DFT results

Ge(110) surface with all other surface sites capped by H, reaction SnH4(g) → SnH3* + H* (dissociative adsorption) at two bonded surface atoms (bare Ge and bare Ge), 1.36 nm² simulation cell; r2SCAN+rVV10; Sn-Ge bond length of the newly formed bond in the product: 2.63 Å; H-Ge bond length of the newly formed bond in the product: 1.54 Å
otherwise H-terminated Si(001)-(2×1), reaction SnH4(g) → SnH3* + H* (dissociative adsorption) at the two atoms of one dimer (bare Ge and bare Ge), 2.36 nm² simulation cell; r2SCAN+rVV10; Sn-Ge bond length of the newly formed bond in the product: 2.61 Å; H-Ge bond length of the newly formed bond in the product: 1.54 Å